Simulation summary

Calculations on MgNbFe2 in Fm-3m with mBEEF yield a calculated band gap of 0.00 eV.
Calculations on tetragonal LiMgYAg in I$\bar{4}$m2 (3:3 superlattice) with r²SCAN-L yield a DOS within ~0.4 eV of E$_F$ of 0.785 states/eV per atom.
Calculations on orthorhombic ZrSnGe$_2$O$_8$ in Cmmm (2:2 superlattice) with PBEsol yield a volume of 11.0 Å3/atom.
Calculations on K6OSeS in P-3m1 (2 + 2 superlattice) with HSE06+BSE yield a binding energy of the first direct exciton of 0.768 eV and a lowest bright exciton energy of 2.155 eV.